Calculated properties

With AM05, we obtain for the point defect Va_Ru (q = 0) in RuPtNi2Al2 (P4mm, tetragonal) (24-atom simulation cell, with respect to the elemental phases) (remark: doubtful: it includes the strain energy of another functional's geometry) an energy of formation of 1.2 eV.
With GGA-PBEsol, we obtain for a neutral Pt vacancy (4-fold site) in RbPt2Se3 (R-3m) (24-atom cell, from the pure elements) an energy of formation of 1.8 eV.
Calculations on a neutral Si-on-Ge antisite (site 2 of 2) in SnSiGe2 (Pmc21) (32-atom cell, from the pure elements) with optPBE-vdW (remark: doubtful: it includes the strain energy of another functional's geometry) yield an energy of formation of 0.1 eV.
Calculations on the point defect La_Ir (q = 0) in LaIrZn (Pnma, orthorhombic) (24-atom simulation cell, with respect to the elemental phases) with GGA-PBEsol yield an energy of formation of 2.8 eV.
With HSE, we obtain for the point defect Nb_Sc (q = 0) (site 2 of 2) in Sc3TaNb2C6 (C2/m, monoclinic) (36-atom simulation cell, with respect to the elemental phases) (remark: doubtful: it includes the strain energy of another functional's geometry) an energy of formation of -0.4 eV.
With HSE, we obtain for the point defect Va_W (q = 0) (site 1 of 3) in TaW5Mo2 (Pbam, orthorhombic) (32-atom simulation cell, with respect to the elemental phases) (remark: doubtful: it includes the strain energy of another functional's geometry) an energy of formation of 4.9 eV.
Calculations on a neutral Ca vacancy in CaIn6Sn (P4/mmm) (32-atom cell, from the pure elements) with HSE (remark: doubtful: it includes the strain energy of another functional's geometry) yield an energy of formation of 1.7 eV.
Calculations on the point defect Ge_Ni (q = 0) in NiGe2 (nickel digermanide) (Fm-3m, cubic) (Ni-rich case, periodic cell with 24 atoms) with AM05 (remark: doubtful: it includes the strain energy of another functional's geometry) yield an energy of formation of 2.5 eV.
With PET-OMAD-S (machine-learned potential), we obtain for the point defect Va_Nb (q = 0) in TaNb2WS8 (Imm2, orthorhombic) (24-atom simulation cell, with respect to the elemental phases) (remark: doubtful: it includes the strain energy of another functional's geometry) an energy of formation of 6.0 eV.
Calculations on the point defect Pd_Ag (q = 0) (site 2 of 2) in PdAg3 (Pmmn, orthorhombic) (Pd-rich case, periodic cell with 32 atoms) with HSE (remark: doubtful: it includes the strain energy of another functional's geometry) yield an energy of formation of -0.3 eV.
With r²SCAN, we obtain for the point defect Va_In (q = 0) in La3IrIn3Sn2 (P31m, trigonal) (27-atom simulation cell, with respect to the elemental phases) an energy of formation of 1.4 eV.
Calculations on a neutral V-on-Te antisite in Cu3VSe2Te2 (Cmm2) (32-atom cell, from the pure elements) with GGA-PBEsol yield an energy of formation of 4.8 eV.
With r²SCAN, we obtain for the point defect Ca_i (q = 0) in Ca2ZrSnN4 (P2/m, monoclinic) (32-atom simulation cell, with respect to the elemental phases) (remark: doubtful) an energy of formation of 6.7 eV.
Calculations on the point defect Va_Y (q = 0) (13-fold site) in Y6RhIn2 (P-62m, hexagonal) (27-atom simulation cell, with respect to the elemental phases) with HSE (remark: doubtful: it includes the strain energy of another functional's geometry) yield an energy of formation of 2.0 eV.
Calculations on the point defect Cu_Te (q = 0) (next to 2 Co and 2 Cu) in Co3Cu3Te8 (R-3m, rhombohedral) (28-atom simulation cell, with respect to the elemental phases) with PET-OMat-S (machine-learned potential) yield an energy of formation of 2.0 eV.
With DFT-LDA, we obtain for a neutral Zr vacancy (next to 4 S and 2 Se) in a sheet of Zr3S2Se4 (27-atom cell, from the pure elements) (remark: doubtful: it includes the strain energy of another functional's geometry) an energy of formation of 6.4 eV.